Calculated properties

With PET-MAD-S 1.6 (machine-learned potential), we obtain for Al4Sr in I4/mmm, No. 139 (ε_biax = +0.8% in the (100) plane) a mean atomic volume of 22.4 Å³ per atom.
Calculations on PdSr2O3 in Immm, No. 71 (ε_biax = -0.75% in the (100) plane) with HSE06@PBE yield a theoretical minimum vertical band gap of 2.326 eV.
With r²SCAN, we obtain for Ni2GeSi in P21 a density of states N(E) averaged over approximately E_F ± 0.2 eV of 0.334 states/eV per atom.
With HSE06@PBE, we obtain for SiS2 in P6_222, No. 180 a theoretical minimum vertical band gap of 3.020 eV.